DFT (PBEsol) predicts that monoclinic CdHgZn2Se2S2 in Pm has a bulk modulus K of 61 GPa.
DFT (PBEsol) gives a (110)-cut slab of scandium monoselenide (approximately 12 Å thick, with Te on the outermost Se sites) a calculated band gap Eg of 0.00 eV.
DFT (PBE) gives the (100) monoclinic Pd5Cu2 surface in C2/m (thickness t = 10.9 Å) a specific surface energy of 1.51 J m-2.
r2SCAN meta-GGA gives the (11-20) trigonal In3P2As surface in P3m1 (thickness t = 8.3 Å) an ionisation energy of 5.33 eV.
DFT (PBEsol) gives a tantalum dopant on a niobium site (TaNb) in tetragonal niobium monohydride in I4/mmm (site fraction 1/16) (remark: doubtful: the cells may differ in a second way, such as a distortion that only some of them made, so their differences needn't come from the stated change) a DOS within ~0.4 eV of EF of 0.471 states/eV per atom.
WC predicts that orthorhombic GeSiO4 in C222_1 (remark: doubtful: it includes the strain energy of another functional's geometry) has a heat of formation of -2.06 eV per atom.
revPBE predicts that the (010) surface of PtPdSe4 in P21/c (8.7 Å film) (remark: doubtful: it includes the strain energy of another functional's geometry) has a specific surface energy of 0.29 J m-2.
r2SCAN meta-GGA predicts that Cl substituting for S (next to 3 Cd and 1 Zn) in MgCd2ZnS4 in Pm (6.25% Cl) has a calculated largest spacing between adjacent energy levels near the Fermi level of 2.146 eV and a calculated energy separation between the highest filled and lowest empty states of 0.000 eV.